Calculated properties

Calculations on a bilayer of α-In2Se3 (fourfold side up) on α-In2Se3 (fourfold side down) in AbBcA BaCcB stacking (at +2% biaxial strain, sites lettered from the bottom, anions in capitals) with rev-vdW-DF2 (remark: not checked against measurements) yield a calculated band gap of 0.29 eV.
With r²SCAN+rVV10, we obtain for wurtzite-structure GaN with 16.7% of its cation sites occupied by Lu ((0001) film, +2% biaxial strain, one Ga40Lu8N48 SQS) (remark: the same calculation in HSE06 missed its lab check) a calculated band gap (counting any defect levels) of 2.10 eV.
With HSE06 on r²SCAN+rVV10 geometries, we obtain for an α-PbO2-type TiO2 supercell (8 formula units) containing 6 Ge on the Ti sublattice (one quasi-random cell, stress-free, space group Pc) (remark: not checked against measurements; the α-PbO2-type cell's phonons weren't tested) a calculated band gap of 4.56 eV.
With HSE06 on r²SCAN+rVV10 geometries, we obtain for polar orthorhombic (Pca21) HfO2 with Ca on 3.12% of the cation sites and compensating vacancies on 1.56% of the O sites ((111) film at +3% biaxial strain, one quasi-random Hf31CaO63 cell, uniform polarization reversal through the tetragonal structure) (remark: the tetragonal structure is no minimum here, so the path may pass by others) a calculated band gap (at the transition state) of 5.65 eV.
With HSE06, we obtain for t-phase (P42/nmc) Hf0.5Zr0.5O2 with Y and Ti dopants on 12.5% and 6.25% of the cation sites and compensating vacancies on 3.12% of the O sublattice (zero external stress, random alloy modelled by one Hf13Zr13Y4Ti2O62 SQS) (remark: not checked against measurements; the tetragonal cell is distorted, and is tetragonal only on average) a calculated band gap (counting any defect levels) of 5.18 eV.
Calculations on a parallel-stacked SnS2 (top)/GaSe (bottom) bilayer in the AbbA BcA configuration (site order bottom to top, uppercase = anion, coherently strained layers) with HSE06 on r²SCAN+rVV10 geometries (remark: not checked against measurements) yield a calculated band gap of 1.35 eV.
With r²SCAN+rVV10, we obtain for indium and tantalum co-doped ZrO2, monoclinic P21/c polymorph, 3.12% and 3.12% of cation sites respectively (zero external stress, random alloy modelled by one Zr30InTaO64 SQS) (remark: not checked against measurements) a calculated band gap (counting any defect levels) of 4.05 eV.
With r2SCAN, we obtain for (Zn, Sn)-codoped w-AlN with Zn on 25% and Sn on 25% of cation sites (zero external stress, random alloy modelled by one Al24Zn12Sn12N48 SQS) (remark: the same calculation in HSE06 missed its lab check) a calculated band gap (counting any defect levels) of 0.92 eV.
Calculations on single-layer GaS stacked on polar single-layer CuInP2S6 (√3×√3 supercell stacked on 1×1 with a 30° rotation, lattice mismatch taken up by the polar layer, whose dipole points away from the GaS on its side without Cu) with rev-vdW-DF2 with spin-orbit coupling (remark: not checked against measurements) yield a calculated band gap of 1.24 eV.
Experiment gives SiC (F-43m) a band gap of 2.2 eV (3C, bulk). With rev-vdW-DF2, we obtain for 3C-SiC (remark: on a k-mesh that can miss the band edges) a calculated band gap of 1.42 eV.
With HSE06 on r²SCAN+rVV10 geometries, we obtain for wurtzite-structure AlN with 41.7% of its cation sites occupied by Er (cell relaxed to zero stress, single Al28Er20N48 SQS, lowest-energy polarization inversion path found with no imposed uniformity, 48 f.u.) (remark: 4f levels left out) a calculated band gap (at the transition state) of 3.47 eV.
With HSE06 on r²SCAN+rVV10 geometries, we obtain for wurtzite-structure AlN with 8.33% of its cation sites occupied by B ((0001)-oriented film at 0% epitaxial strain, biaxial, one Al44B4N48 special quasirandom structure, uniform switching through the hexagonal layered (h-BN-type) phase) a calculated band gap (at the transition state) of 4.89 eV.
Calculations on rutile TiO2 with 2 Ti replaced by Al and 1 oxygen vacancy in a supercell of 8 formula units ((110) film, biaxial strain ε = +1%, minimum-energy configuration among those sampled, Cm space group) with DD-PBE0 on r²SCAN+rVV10 geometries (remark: not checked against measurements) yield a calculated band gap of 3.77 eV.
With HSE06 on r²SCAN+rVV10 geometries, we obtain for Ca-doped m-Hf0.5Zr0.5O2 (P21/c), 6.25 cat% Ca, with 3.12% compensating O vacancies (zero external stress, random alloy modelled by one Hf15Zr15Ca2O62 SQS) (remark: not checked against measurements) a calculated band gap (counting any defect levels) of 5.30 eV.
With HSE06 on r²SCAN+rVV10 geometries, we obtain for rock-salt-structured MgO with Mg-site Be substitution (2 in 16 f.u.) (single SQS, (001) film coherently strained to NbN, space group P1) (remark: not checked against measurements) a calculated band gap of 5.78 eV.
Calculations on (Sc, Cl) co-doped rutile TiO2 with 1 Sc replacing Ti and 1 Cl replacing O in 8 formula units (lowest-energy configuration found, relaxed to zero stress, space group Cm) with LDA (remark: not checked against measurements) yield a calculated band gap of 1.90 eV.